We ran r2SCAN+rVV10 on a free-standing Hf₀.₅Zr₀.₅O₂ slab (parent phase: monoclinic P21/c, orientation: (001), cation layers: 6) (alternate Hf and Zr planes, 2×1 cell, no passivation, 2 Ga for Hf and 1 V_O per 53 Å² of cell area, dopants in the topmost cation layer of the face with the lower vacuum level before doping) (remark: not checked against measurements) and found that its average ECN of Ga is 4.35, its average nearest-neighbor bond length of Ga is 1.911 angstrom, its average atoms-in-molecules (AIM) charge on gallium is 1.92 e, its Ga–Ga nearest-neighbour separation is 3.54 angstrom, its shortest Ga–V_O distance is 2.55 angstrom and its average change in bond vectors far from the dopants is 0.02 angstrom.